Computed values

| crystal | theory | formation energy [eV/atom] | expt. |
|---|---|---|---|
| cubic Laves phase HfZn2 | MS2 | -0.25 | - |
| lawrencite (ferrous chloride) | PBE | -0.76 | formation enthalpy = -341.8 kJ/mol (lawrencite, 298 K) |